First-principles data

[PBEsol+DMFT at 600 K with a fixed double counting] intermetallic Mn₂Al₉ in P2₁/c, double counting: fixed, bands: pbesol, kelvin: 600: magnetic ions' share of the states at the poorer edge of the gap by DMFT, taken as 0 if there is no gap or a wide band sets it = 0.00 %
[PBEsol+DMFT at 600 K with a fixed double counting] Mn2Be in I4/mcm, double counting: fixed, bands: pbesol, kelvin: 600: magnetic ions' share of the states at the poorer edge of the gap by DMFT, taken as 0 if there is no gap or a wide band sets it = 0.00 %
[PBEsol+DMFT at 600 K with a fixed double counting] ZrTiCr2Ge2 in I4mm: magnetic ions' share of the states at the poorer edge of the gap by DMFT, taken as 0 if there is no gap or a wide band sets it = 0.00 %
[r²SCAN+DMFT at 600 K with a fixed double counting] intermetallic FeRu₄Al₃ in P4/mmm, double counting: fixed, kelvin: 600: magnetic ions' share of the states at the poorer edge of the gap by DMFT, taken as 0 if there is no gap or a wide band sets it = 0.00 %
[r²SCAN+DMFT at 600 K with U = 4.5 eV and a fixed double counting] intermetallic Fe₇CoRh₆ in R-3, u: 4.5, double counting: fixed, bands: r2scan, kelvin: 600: magnetic ions' share of the states at the poorer edge of the gap by DMFT, taken as 0 if there is no gap or a wide band sets it = 0.00 %
[r²SCAN+DMFT at 600 K] SrCa₃Ti₃VN₈ in P2₁/m, double counting: following, bands: r2scan, kelvin: 600: magnetic ions' share of the states at the poorer edge of the gap by DMFT, taken as 0 if there is no gap or a wide band sets it = 0.00 %
[PBEsol+DMFT at 600 K with a fixed double counting] Cr6SbSe5 in P-62m: magnetic ions' share of the states at the poorer edge of the gap by DMFT, taken as 0 if there is no gap or a wide band sets it = 0.00 %, mean lasting moment of the Cr atoms by DMFT = 3.94 μB
[PBEsol+DMFT at 600 K with a fixed double counting] L12 Fe3Pt in Pm-3m: magnetic ions' share of the states at the poorer edge of the gap by DMFT, taken as 0 if there is no gap or a wide band sets it = 0.00 %, mean lasting moment of the Fe atoms by DMFT = 2.24 μB
[PBEsol+DMFT at 600 K with a fixed double counting] intermetallic Zr₂Cr₃Bi in P2₁/m, double counting: fixed, bands: pbesol, kelvin: 600: magnetic ions' share of the states at the poorer edge of the gap by DMFT, taken as 0 if there is no gap or a wide band sets it = 0.00 %
[r²SCAN+DMFT at 600 K with a fixed double counting] niobium vanadium nitride (Nb₃V₂N₆) in P6₃/mcm, double counting: fixed, bands: r2scan, kelvin: 600: magnetic ions' share of the states at the poorer edge of the gap by DMFT, taken as 0 if there is no gap or a wide band sets it = 0.00 %
[PBEsol+DMFT at 600 K] lithium vanadium molybdenum nitride (Li₂VMo₃N₆) in P6₃/mcm, double counting: following, bands: pbesol, kelvin: 600: magnetic ions' share of the states at the poorer edge of the gap by DMFT, taken as 0 if there is no gap or a wide band sets it = 0.00 %
[r²SCAN+DMFT at 600 K with a fixed double counting] ThCr2GeC in Cmcm, double counting: fixed, bands: r2scan, kelvin: 600: magnetic ions' share of the states at the poorer edge of the gap by DMFT, taken as 0 if there is no gap or a wide band sets it = 0.00 %